rev-vdW-DF2 predicts that the (1 0 0) SrPtZn surface (space group P4/nmm) (slab thickness = 4.3 Å) has a density of states within about 0.2 eV of the Fermi level of 0.344 states/eV per atom.
vdW-DF3-opt1 predicts that the (0 1 0) Y2Rh2In surface (space group Immm) (slab thickness = 8.7 Å) has a density of states within about 0.2 eV of the Fermi level of 0.768 states/eV per atom.
DFT-HSE06 predicts that the (10-10) Pd2Au3CuSn6 surface (space group P-3m1) (slab thickness = 7.2 Å) has a density of states within about 0.2 eV of the Fermi level of 0.392 states/eV per atom.
DFT-HSE06 predicts that the (0 0 1) Sc5Rh6Ga surface (space group Immm) (slab thickness = 13.3 Å) has a density of states within about 0.2 eV of the Fermi level of 0.439 states/eV per atom.
MS0 gives the (110) surface of Mo2IrCo (space group P4/mmm) (5.7 Å film) a density of states within about 0.2 eV of the Fermi level of 1.123 states/eV per atom.
r2SCAN+SOC gives CrAl4 (space group I4/m) a density of states within about 0.2 eV of the Fermi level of 0.355 states/eV per atom, a largest spin moment on one atom of 0.726 μB and a largest orbital moment on one atom, in size of 0.003 μB.
DFT-r2SCAN gives the (1 0 0) CoAl3 surface (space group P42/mnm) (slab thickness = 9.3 Å) a density of states within about 0.2 eV of the Fermi level of 0.483 states/eV per atom.
r2SCAN+rVV10 predicts that WFe2Ni (space group I-4m2) has a density of states within about 0.2 eV of the Fermi level of 0.596 states/eV per atom, a mean Fermi velocity of 3.657 10⁵ m/s, a spin polarisation near the Fermi level of -36.28 % and a largest spin moment on one atom of 2.564 μB.
r2SCAN+SOC gives the (010) surface of Zr3S (space group Cmcm) (15.0 Å film) a density of states within about 0.2 eV of the Fermi level of 0.911 states/eV per atom.
N12 predicts that the (100) surface of Ta2Mo (space group C2/m) (12.0 Å film) (remark: doubtful) has a density of states within about 0.2 eV of the Fermi level of 1.177 states/eV per atom.
r2SCAN+SOC gives the (0 0 1) AgInBi surface (space group Immm) (slab thickness = 5.9 Å) a density of states within about 0.2 eV of the Fermi level of 0.615 states/eV per atom.
AM05 predicts that a slab model of the (100) surface of zirconium monosulfide (~9 Å thick) has a density of states within about 0.2 eV of the Fermi level of 0.619 states/eV per atom.
DFT-r2SCAN predicts that the (110) surface of W2Mo (space group I4/mmm) (11.1 Å film) has a density of states within about 0.2 eV of the Fermi level of 0.708 states/eV per atom.
HISS predicts that the (1 0 1) La2BiTe surface (space group I41/amd) (slab thickness = 11.6 Å) has a density of states within about 0.2 eV of the Fermi level of 0.339 states/eV per atom.
DFT-r2SCAN predicts that PtCu3Zn (space group C2/m) has a density of states within about 0.2 eV of the Fermi level of 0.313 states/eV per atom.
DFT (LDA) gives a slab model of the (0001) surface of Mg3YCu3 (roughly 9 angstroms thick, using the ordered phase's crystallographic axes, outermost magnesium atoms replaced by cadmium) a density of states within about 0.2 eV of the Fermi level of 0.537 states/eV per atom.
DFT (LDA) predicts that the (1 0 0) ZrMn2B2 surface (space group I4/mmm) (slab thickness = 11.8 Å) has a density of states within about 0.2 eV of the Fermi level of 0.842 states/eV per atom, a spin polarisation near the Fermi level of 11.08 % and a largest spin moment on one atom of 3.232 μB.
BEEF-vdW gives the (1 0 0) tetraberyllium boride surface (space group P4/nmm) (slab thickness = 6.7 Å) a density of states within about 0.2 eV of the Fermi level of 0.188 states/eV per atom.
DFT-r2SCAN predicts that the (0 1 0) PdGaF6 surface (space group P-1) (slab thickness = 3.7 Å) has a density of states within about 0.2 eV of the Fermi level of 1.636 states/eV per atom.
DFT (LDA) predicts that a (001) film of AlSn4 (about 13 Å thick, with Pb for the outermost Sn) has a density of states within about 0.2 eV of the Fermi level of 0.453 states/eV per atom.
DFT-PBEsol gives Mg2Rh2Zn (space group P4/mbm) (remark: doubtful) a density of states within about 0.2 eV of the Fermi level of 0.644 states/eV per atom.
HSE12s predicts that the (110) surface of RhPt (space group I41/amd) (8.2 Å film) has a density of states within about 0.2 eV of the Fermi level of 1.027 states/eV per atom.
HSEsol gives the (110) surface of Cu4As (space group I4/m) (12.3 Å film) a density of states within about 0.2 eV of the Fermi level of 0.186 states/eV per atom.
DFT-HSE06 gives the (0001) D019 Co3Pt surface (slab thickness = 6.1 Å) (remark: doubtful) a density of states within about 0.2 eV of the Fermi level of 0.218 states/eV per atom and a spin polarisation near the Fermi level of 22.42 %.